First-principles data

4H-carborundum, B$_\text{Si}$-Al$_\text{Si}$ pair, 4H polytype, charge 0, Cs symmetry, local vibrational mode: the highest of 3, mostly of atoms other than the defect's B, in a phonon gap; r2SCAN (remark: the structure may be metastable in r2SCAN); squared amplitude of the normalized mass-weighted eigenvector on a C atom 1.66 Å from the defect B 0.37; squared amplitude of the normalized mass-weighted eigenvector on a C atom 1.68 Å from the defect B 0.16; mode kinetic energy fraction on the defect B 0.09; squared amplitude of the normalized mass-weighted eigenvector on a C atom 1.61 Å from the defect B 0.06